First-principles data

r2SCAN+rVV10 gives LaIn3S6 (P21/m) a LTC in the direction of easiest heat flow at 300 K from the phonon Boltzmann equation at the r2SCAN level of 2.10 W m⁻¹ K⁻¹. Eliashberg theory (on r2SCAN's linear response, with PBEsol's spin-orbit correction) predicts that rhombohedral BHf4N3 (R-3m, No. 166) (spin-orbit: if heavy) has a r2SCAN superconducting coherence length in the clean limit, including any spin-orbit correction of 80 nm, a r2SCAN Fermi-surface spread of the superconducting gap Δ_k, including any spin-orbit correction of 75 % and a λ⟨ω²⟩ (r2SCAN, with any SOC correction) of 973 meV². DFT (PBEsol) gives monoclinic O4SnZr (P2/c, No. 13) a cell volume per atom of 12.2 A^3/atom. PBEsol, Reuss's bound at 300 K gives cubic Ba2NiO6U (Fm-3m, No. 225) a bulk modulus in the Reuss approximation at 300 K calculated with the PBEsol functional of 121.7 GPa. G0W0 with spin-orbit coupling gives tetragonal Mg2SSe (P-4m2, No. 115) a computed band gap of 4.81 eV. r2SCAN+DMFT at 600 K with a fixed double counting predicts that cubic AgMn3 (Pm-3m, No. 221) (double counting: fixed, bands: r2scan, kelvin: 600) has an electronic thermal conductivity at 600 K from DMFT of 10.33 W m⁻¹ K⁻¹. HSE06 hybrid DFT gives orthorhombic scandium tungstate (remark: without LO-TO splitting) a highest Γ-point phonon frequency of 1054 1/cm. r2SCAN meta-GGA predicts that the (10-12) surface of SrZnGa (P63/mmc) has a surface energy γ of 0.73 J m⁻². an optimally tuned hybrid (PBE-based, with a spin-orbit correction) predicts that ZnGaAsS (R3m) has a computed band gap indirectness (E_dir − E_g) from the optimally tuned hybrid of 0.00 eV. DFT (PBEsol) predicts that tetragonal germanium disulphide (I-42d, No. 122) has a ΔH_f of -0.33 eV atom⁻¹. Measurements on GeS2 (phase not stated) find a formation enthalpy of -125.4 kJ/mol (298 K). Boltzmann equation in the hybrid HSE06 gives tetragonal AsBeLi (P4/nmm, No. 129) a HSE06 BTE fraction of phonon thermal conductivity arising from intermode tunneling at 300 K of 1.77 %, a ratio of κ_L along the most conductive direction to that along the least conductive at 300 K (Boltzmann transport, HSE06) of 2.07, a smallest principal value of the HSE06 BTE lattice thermal conductivity tensor at 300 K of 5.10 W m⁻¹ K⁻¹, an average phonon linewidth-to-frequency ratio at 300 K from the Boltzmann transport equation with HSE06 of 2.87 % and an average lattice thermal conductivity at 300 K (HSE06) of 8.74 W m⁻¹ K⁻¹. r2SCAN meta-GGA predicts that monoclinic Sc3Se2Si (C2/c, No. 15) has a bulk modulus B of 84 GPa. DFT (PBEsol) gives tetragonal Te4Zr5 (I4/m, No. 87) an electrical resistivity of a square nanowire 8 nm wide at 300 K of 97.4 μΩ·cm. r2SCAN meta-GGA gives the (15-1) surface of Ni2Pd3 (C2/c) a surface energy γ of 1.56 J m⁻². r2SCAN meta-GGA predicts that orthorhombic GaMn5 (Cmmm, No. 65) has a cell volume per atom of 14.6 A^3/atom. DFT (PBEsol) predicts that orthorhombic Ba2Mn3O7Y (Pmmm, No. 47) has a G of 75 GPa and a Young's modulus of 190 GPa.